Computed values

Al(CH₃CH(CH₂)CH₃)3Cl → Al(CH₃CH(CH₂)CH₃)3 + Cl (all species adsorbed, RuAl(100), Al termination) | RPBE//rev-vdW-DF2 (remark: this method puts whole depositions too far uphill) | ΔE_r (each adsorbed species calculated separately) 0.31 eV